First-principles data

Within GGA-PBE, the (010) surface of TiMo2 (Fmmm) (film 4.6 angstroms in thickness) is found to have a work function of 4.5 eV.

CaPbHfTiO6 (Pm) was studied in r²SCAN (remark: doubtful: it includes the strain energy of another functional's geometry), where its energy of mixing from CaPbTi2O6 and CaPbHf2O6 in the Pmm2 structure equals 7.310 meV/atom.

Within HSE06@PBE, the (010) surface of In3P2As (Imm2) (film 18.9 angstroms in thickness) is found to have a calculated band gap of 1.2 eV.

Within TPSS, CoCu2S4 (Imma) is found to have a density of states within about 0.4 eV of the Fermi level of 0.656 states/eV per atom.

Within GGA-PBE, Cs3KCl4 (Pm-3m) is found to have a transverse speed of sound in a polycrystal of 1.516 km/s and an elastic Debye temperature of 144.9 K.

Within MACE-MPA-0 (machine-learned potential), a neutral interstitial copper atom (Cu(i)) in HfGeZrTiO8 (C2) (24-site supercell, all Δμ = 0 relative to the elemental phases) is found to have a formation energy of 3.7 eV.

Within optB88-vdW, a neutral Zn vacancy (site 3 of 3) in HgZn3S4 (Pm) (under +2% of biaxial strain in the (010) plane ({11-20} on the underlying hexagonal axes), 32-atom cell, from the pure elements) is found to have a formation energy of 3.7 eV.

Within GGA-PBE, the (100) surface of tungsten digermanide (I4/mmm) (film 11.6 angstroms in thickness) is found to have a work function of 4.7 eV.

SnHfSiO6 (P2) was studied in DFT-LDA, where its lattice constant a equals 5.558 Å, its lattice constant b equals 6.281 Å, its lattice constant c equals 5.665 Å, its density equals 3.962 g/cm³, its mean distance to the nearest neighbour equals 1.750 Å and its mean distance from Sn to its 4 nearest neighbours equals 1.917 Å.

Within optB88-vdW, Hf3ZrO8 (I-42m) (remark: doubtful: it includes the strain energy of another functional's geometry) is found to have an energy of mixing from HfO2 and ZrO2 in the P42/nmc structure of 1.059 meV/atom.

Within GGA-PBEsol, HfTiGe2Si2 (C2) is found to have a formation energy of -0.5 eV per atom.

Within rev-vdW-DF2, a sheet of CrOCl (Pmmn) (1 layer) is found to have a calculated band gap of 0.7 eV. Experimentally, bulk CrOCl (Pmmn) has a band gap of 3.2 eV.

Within GGA-PBEsol, InGaAlSb3 (P3m1) is found to have a lattice constant a of 4.434 Å and a lattice constant c of 10.87 Å.

The (100) surface of t-hafnium(IV) oxide (film 5.4 angstroms in thickness) was studied in GGA-PBE, where its calculated band gap equals 2.6 eV. Experimentally, bulk HfO2 (monoclinic, P21/c) has a band gap of 5.7 eV.

The (11-20) surface of KYS2 (R-3m) (film 8.1 angstroms in thickness) was studied in HSE06@PBE, where its calculated smallest direct gap equals 3.664 eV.

Within vdW-DF-C09, a (001) film of MgSiO3 (about 7 Å thick, with S for the outermost O) is found to have an electron affinity of 4.4 eV.